## ScAl₂ [P6₃/mmc, hexagonal]
r²SCAN results
unscreened plasma energy of free electrons: 3.00 eV
least unscreened plasma energy over polarisations: 1.80 eV
lowest plasmon: 15.07 eV
plasmonic quality −ε1/ε2 at 633 nm: 0.03
sunlight absorbed by an opaque piece: 40 %
daylight through a 10 nm film: 17 %

## LaMgAgIn [F-43m, cubic]
r²SCAN results
unscreened plasma energy of free electrons: 4.65 eV
lowest plasmon: 11.31 eV
interband onset: 0.35 eV
plasmonic quality −ε1/ε2 at 633 nm: 0.34
sunlight absorbed by an opaque piece: 41 %
daylight through a 10 nm film: 25 %

## CaAg₁₁Al [C2/m, monoclinic]
r²SCAN results
unscreened plasma energy of free electrons: 5.72 eV
least unscreened plasma energy over polarisations: 5.11 eV
lowest plasmon: 7.52 eV
plasmonic quality −ε1/ε2 at 633 nm: 2.2
sunlight absorbed by an opaque piece: 18 %
daylight through a 10 nm film: 40 %

## SrGa₃Ge [I4mm, tetragonal]
r²SCAN results
unscreened plasma energy of free electrons: 5.25 eV
least unscreened plasma energy over polarisations: 2.34 eV
lowest plasmon: 13.18 eV
sunlight absorbed by an opaque piece: 37 %
daylight through a 10 nm film: 17 %
width of hyperbolic range: 0.00 eV

## ScMo₂B₂ [P4/mbm, tetragonal]
r²SCAN results
unscreened plasma energy of free electrons: 4.05 eV
least unscreened plasma energy over polarisations: 3.50 eV
lowest plasmon: 22.00 eV
sunlight absorbed by an opaque piece: 45 %
daylight through a 10 nm film: 17 %
width of hyperbolic range: 0.00 eV

## ScRhAl [P-62m, hexagonal]
r²SCAN results
unscreened plasma energy of free electrons: 3.57 eV
least unscreened plasma energy over polarisations: 2.85 eV
lowest plasmon: 15.04 eV
plasmonic quality −ε1/ε2 at 633 nm: 0.11
sunlight absorbed by an opaque piece: 39 %
daylight through a 10 nm film: 27 %

## Pd₆Cu₅As [Immm, orthorhombic]
r²SCAN results
unscreened plasma energy of free electrons: 4.64 eV
least unscreened plasma energy over polarisations: 4.15 eV
plasmonic quality −ε1/ε2 at 633 nm: 0.44
sunlight absorbed by an opaque piece: 36 %
daylight through a 10 nm film: 27 %
width of hyperbolic range: 0.00 eV

## Rh7Ir5 [Cmmm]
r²SCAN results
unscreened plasma energy of free electrons: 8.18 eV
least unscreened plasma energy over polarisations: 7.95 eV
plasmonic quality −ε1/ε2 at 633 nm: 0.88
sunlight absorbed by an opaque piece: 18 %
daylight through a 10 nm film: 9 %
width of hyperbolic range: 0.00 eV

## Hf2FeZn [P4/mmm]
r²SCAN results
unscreened plasma energy of free electrons: 3.97 eV
least unscreened plasma energy over polarisations: 3.65 eV
lowest plasmon: 17.45 eV
sunlight absorbed by an opaque piece: 47 %
daylight through a 10 nm film: 23 %
width of hyperbolic range: 0.00 eV

## ZrRhAu₂ [P4/nmm, tetragonal]
r²SCAN results
unscreened plasma energy of free electrons: 4.85 eV
least unscreened plasma energy over polarisations: 4.75 eV
lowest plasmon: 11.69 eV
sunlight absorbed by an opaque piece: 45 %
daylight through a 10 nm film: 20 %
width of hyperbolic range: 0.00 eV

## Pt₇InSi₂ [I4/mmm, tetragonal]
r²SCAN results
unscreened plasma energy of free electrons: 4.50 eV
least unscreened plasma energy over polarisations: 4.32 eV
lowest plasmon: 17.78 eV
plasmonic quality −ε1/ε2 at 633 nm: 0.16
sunlight absorbed by an opaque piece: 39 %
daylight through a 10 nm film: 20 %

## Ca₃Bi₅ [I-4m2, tetragonal]
r2SCAN+rVV10 results
unscreened plasma energy of free electrons: 3.15 eV
least unscreened plasma energy over polarisations: 2.17 eV
lowest plasmon: 13.29 eV
plasmonic quality −ε1/ε2 at 633 nm: 0.51
sunlight absorbed by an opaque piece: 33 %
daylight through a 10 nm film: 21 %

## V₄ZnAl [P4/mmm, tetragonal]
r²SCAN results
unscreened plasma energy of free electrons: 2.61 eV
least unscreened plasma energy over polarisations: 0.96 eV
lowest plasmon: 17.96 eV
sunlight absorbed by an opaque piece: 43 %
daylight through a 10 nm film: 16 %
width of hyperbolic range: 0.00 eV

## Rh₆Ga₅Si [Immm, orthorhombic]
r²SCAN results
unscreened plasma energy of free electrons: 5.62 eV
least unscreened plasma energy over polarisations: 4.75 eV
lowest plasmon: 19.83 eV
sunlight absorbed by an opaque piece: 44 %
daylight through a 10 nm film: 29 %
width of hyperbolic range: 0.00 eV

## SrMg₅Si₂ [Immm, orthorhombic]
r²SCAN results
unscreened plasma energy of free electrons: 2.49 eV
least unscreened plasma energy over polarisations: 2.19 eV
lowest plasmon: 12.16 eV
sunlight absorbed by an opaque piece: 47 %
daylight through a 10 nm film: 16 %
width of hyperbolic range: 0.00 eV

## ZrVAl6 [P4/mmm]
r²SCAN results
unscreened plasma energy of free electrons: 2.77 eV
least unscreened plasma energy over polarisations: 2.25 eV
lowest plasmon: 16.79 eV
sunlight absorbed by an opaque piece: 47 %
daylight through a 10 nm film: 15 %
width of hyperbolic range: 0.00 eV